Formula, Symmetry, System, Theory, Remark, Result
MnNiSTe, R3m, "neutral Te vacancy, 28-atom cell, chemical potentials of the pure elements", PET-OMat-S (machine-learned potential), doubtful: it includes the strain energy of another functional's geometry, formation energy 2.58 eV
Cs2SiH6, Fm-3m, -, DFT-PBEsol, -, hole eff. mass (directional harmonic avg.) 1.785 m₀; G_H 9.41 GPa; E_VRH 24.15 GPa; second-order elastic constant C11 30.29 GPa; second-order elastic constant C12 12.77 GPa
Pd2Cu3Ga8, Cmmm, "(010) surface, 12.3 Å thick layer", DFT-PBEsol, doubtful, work function Φ 4.49 eV
SrRu2IrGa4, R-3m, -, r²SCAN+SOC, -, DOS near E_F (about ±0.4 eV) 0.490 states/eV per atom
Zr2TiPdTe8, -, "neutral Ti-on-Zr antisite (site 2 of 2) in a sheet, simulation box of 36 atoms", hybrid DFT (HSE06), -, calculated gap between the highest occupied and lowest unoccupied levels 0.000 eV
GaAlN2, -, "(010) film, about 8 Å thick", TASK, -, E_vac − E_VBM 4.51 eV
Zn3Mo2O9, P21/m, "Mo-site Fe (site 2 of 2), substitution level 1/4", DFT-PBEsol, -, total spin moment m_s of the cell 2 μB; highest spin moment of any atom 1.222 μB
GeSb2Te4, R3m, "Ge-site Cu, substitution level 1/4", DFT (r2SCAN), doubtful: it includes the strain energy of another functional's geometry, substitution energy 0.38 eV
Pd2Al, Pnma, "Pd-site Sb (site 2 of 2), substitution level 1/16", vdW-DF2, doubtful: it includes the strain energy of another functional's geometry, substitution energy 2.02 eV
Fr2Zn2Te3, C2/m, "(010) surface, 6.7 Å film", hybrid DFT (HSE06), -, average nearest-neighbor distance ⟨d_NN⟩ 2.900 Å; extent of the slab's atomic coordinates along the surface normal 5.443 Å; minimum nearest-neighbour distance 2.550 Å
Sb6S4Se2Te3, Cm, -, PET-MAD-S 1.6+D3(BJ) (machine-learned potential), without LO-TO splitting, top zone-centre optical mode 261 cm^-1
BaRuO4, P21/c, "O-site N (site 4 of 4), substitution level 1/16", DFT-PBEsol, -, total spin moment m_s of the cell 7 μB; highest spin moment of any atom 0.853 μB
Hf2Te3, R-3, "neutral Hf vacancy (7-fold site), simulation box of 30 atoms", DFT (LDA), -, DOS near E_F (about ±0.4 eV) 0.433 states/eV per atom
Ru4Ir5, I4/mmm, "neutral Ru vacancy, 27-atom supercell, Ru-rich conditions", hybrid DFT (HSE06), doubtful: it includes the strain energy of another functional's geometry, formation energy 2.96 eV
Cs2HgF5, P4/mmm, -, r²SCAN+SOC, -, DOS near E_F (about ±0.4 eV) 0.439 states/eV per atom
Ti8Ta, I4/mmm, "(110) surface, 18.4 Å thick layer", r²SCAN+D3(BJ)-ATM, -, work function Φ 4.19 eV
Rb2NiS2, -, "(010) slab, film thickness ~11 Å, plane indexed on the ordered lattice, Se replacing the outermost S atoms", DFT-PBEsol, -, work function Φ 3.56 eV
La3Y2LuO9, P3m1, "neutral Y vacancy (site 1 of 2), 30-atom cell", r²SCAN+D3(BJ), -, total spin moment m_s of the cell 2.994 μB; highest spin moment of any atom 0.494 μB
Y2Ir3PtSi4, C222, "As substituting for Si (site 3 of 3), 1 in 12", TM, doubtful: it includes the strain energy of another functional's geometry, substitution energy 0.80 eV
Pd5CuIn2, Pbam, "neutral N in an interstitial position, 32-atom cell, chemical potentials of the pure elements", hybrid DFT (HSE06), doubtful: it includes the strain energy of another functional's geometry, formation energy 3.05 eV
Mn3Co4Ga, I4/mmm, -, DFT-PBEsol, -, DOS near E_F (about ±0.2 eV) 0.604 states/eV per atom; spin polarization near the Fermi level 96.25 %; G_H 113.1 GPa; E_VRH 291.0 GPa; second-order elastic constant C11 411.7 GPa; second-order elastic constant C12 92.33 GPa
Ni5Cu4, I4/mmm, "neutral Cu vacancy, 27-atom supercell, Ni-rich conditions", MACE-MPA-0 (machine-learned potential), -, formation energy 1.49 eV
Zn2WMoN4, P-6m2, -, DFT (r2SCAN), -, cell parameter a 2.904 Å; c 10.73 Å; density 9.884 g/cm3; average nearest-neighbor distance ⟨d_NN⟩ 2.132 Å; minimum nearest-neighbour distance 2.116 Å
Ge6Si5C, Pmm2, "Si-site In (site 2 of 5), substitution level 1/20", DFT (LDA), doubtful: it includes the strain energy of another functional's geometry, substitution energy 0.15 eV